DFT results

Within LAK + Landauer transport, N at the Σ11 [1-10] symmetric tilt grain boundary with (332) boundary plane in fcc Cu (interstitial, 3.34 solute atoms per nm²) (remark: the same calculation in r2SCAN missed its lab check on pure metals' clean boundaries; may not be converged) is found to have a specific resistance added to the clean boundary's of 0.299 fΩ m², a specific resistance of 0.486 fΩ m², a mean electron reflection probability of 35.3 % and a Landauer conductance per area of 0.7256 ×10¹⁵ S/m².

B at the Σ9 (114)[1-10] symmetric tilt grain boundary in fcc Rh (interstitial, 0.82 solute atoms per nm²) was studied in LAK + Landauer transport (remark: the same calculation in r2SCAN missed its lab check on pure metals' clean boundaries; may not be converged), where its specific resistance added to the clean boundary's equals 0.022 fΩ m², its specific resistance equals 0.421 fΩ m², its mean electron reflection probability equals 50.2 % and its Landauer conductance per area equals 1.192 ×10¹⁵ S/m².

F at the (10-13)[1-210] symmetric tilt grain boundary in hcp Ru (substituting for Ru, 1.5 solute atoms per nm²) was studied in r²SCAN + Landauer transport (remark: this method missed its lab check on pure metals' clean boundaries; may not be converged), where its specific resistance added to the clean boundary's equals 0.102 fΩ m², its specific resistance equals 0.420 fΩ m², its mean electron reflection probability equals 42.6 % and its Landauer conductance per area equals 1.014 ×10¹⁵ S/m².

Within PBEsol + Landauer transport, Mn occupying Ni sites at a symmetric tilt boundary in CsCl-type NiAl (Σ = 5, boundary plane (210), tilt axis [001]) (1.36 solute atoms per nm²) (remark: the same calculation in r2SCAN missed its lab check on pure metals' clean boundaries; what a magnetic solute adds depends strongly on the functional; may not be converged) is found to have a specific resistance added to the clean boundary's of 0.141 fΩ m², a specific resistance of 0.924 fΩ m², a mean electron reflection probability of 48.6 % and a Landauer conductance per area of 0.5257 ×10¹⁵ S/m².

Within r²SCAN + Landauer transport, substitutional Ru on the Si sublattice at the Σ5 (310)[001] symmetric tilt boundary in fluorite CoSi2 (1.12 solute atoms per nm²) (remark: this method missed its lab check on pure metals' clean boundaries; a lower structure may exist; may not be converged) is found to have a specific resistance added to the clean boundary's of 0.39 fΩ m², a specific resistance of 2.75 fΩ m², a mean electron reflection probability of 68.6 % and a Landauer conductance per area of 0.2498 ×10¹⁵ S/m².

Mg in fcc Ir (at the Σ7 (321)[-111] STGB) (substituting for Ir, 3.62 solute atoms per nm²) was studied in PBEsol + Landauer transport (remark: the same calculation in r2SCAN missed its lab check on pure metals' clean boundaries; the solute changed the boundary's structure; may not be converged), where its specific resistance added to the clean boundary's equals 0.14 fΩ m², its specific resistance equals 0.863 fΩ m², its mean electron reflection probability equals 63.5 % and its Landauer conductance per area equals 0.7358 ×10¹⁵ S/m².

Within LAK + Landauer transport, Cl in place of Si at the (101) twin boundary in C54-phase TiSi2 (1.24 solute atoms per nm², with a the shortest axis and c the longest) (remark: the same calculation in r2SCAN missed its lab check on pure metals' clean boundaries; the solute hardly binds there; the solute's site lies off the boundary plane; may not be converged) is found to have a specific resistance added to the clean boundary's of 0.147 fΩ m², a specific resistance of 1.11 fΩ m², a mean electron reflection probability of 41.8 % and a Landauer conductance per area of 0.3762 ×10¹⁵ S/m².

Mo at the Σ5 (310)[001] symmetric tilt boundary in body-centred cubic W (substituting for W, 1.26 solute atoms per nm²) was studied in LAK + Landauer transport (remark: the same calculation in r2SCAN missed its lab check on pure metals' clean boundaries; may not be converged), where its specific resistance added to the clean boundary's equals -0.010 fΩ m², its specific resistance equals 1.28 fΩ m², its mean electron reflection probability equals 49.4 % and its Landauer conductance per area equals 0.3872 ×10¹⁵ S/m².

Within LAK + Landauer transport, Mg solute at the bcc Mo Σ3 (110) twist boundary (substituting for Mo, 4.75 solute atoms per nm²) (remark: the same calculation in r2SCAN missed its lab check on pure metals' clean boundaries; the solute hardly binds there; the solute's site lies off the boundary plane; may not be converged) is found to have a specific resistance added to the clean boundary's of 0.486 fΩ m², a specific resistance of 1.28 fΩ m², a mean electron reflection probability of 58.7 % and a Landauer conductance per area of 0.4595 ×10¹⁵ S/m².

tin on the Ru sublattice at the Σ3 (111)[1-10] symmetric tilt grain boundary in RuAl with the CsCl structure (3.24 solute atoms per nm²) was studied in r²SCAN + Landauer transport (remark: this method missed its lab check on pure metals' clean boundaries; the solute hardly binds there; the solute's site lies off the boundary plane; may not be converged), where its specific resistance added to the clean boundary's equals 0.31 fΩ m², its specific resistance equals 1.81 fΩ m², its mean electron reflection probability equals 71.5 % and its Landauer conductance per area equals 0.3953 ×10¹⁵ S/m².

Within r²SCAN + Landauer transport, H segregated at the fcc Al Σ5 (210)[001] symmetric tilt GB (interstitial, 5.61 solute atoms per nm²) (remark: this method missed its lab check on pure metals' clean boundaries; the solute changed the boundary's structure; may not be converged) is found to have a specific resistance added to the clean boundary's of 0.138 fΩ m², a specific resistance of 0.574 fΩ m², a mean electron reflection probability of 44.8 % and a Landauer conductance per area of 0.7797 ×10¹⁵ S/m².

W_Cu at the (211) twin boundary in θ-CuAl2 (1.36 solute atoms per nm²) was studied in LAK + Landauer transport (remark: the same calculation in r2SCAN missed its lab check on pure metals' clean boundaries; may include another fault beside the boundary; may not be converged), where its specific resistance added to the clean boundary's equals 0.134 fΩ m², its specific resistance equals 1.08 fΩ m², its mean electron reflection probability equals 50.2 % and its Landauer conductance per area equals 0.4643 ×10¹⁵ S/m².

Within r²SCAN + Landauer transport, (101)-twinned MnP-type NiSi with Si replaced by Ti at the twin boundary (0.99 solute atoms per nm²) (remark: this method missed its lab check on pure metals' clean boundaries; a lower structure may exist; may not be converged) is found to have a specific resistance added to the clean boundary's of 0.44 fΩ m², a specific resistance of 2.12 fΩ m², a mean electron reflection probability of 56.9 % and a Landauer conductance per area of 0.2688 ×10¹⁵ S/m².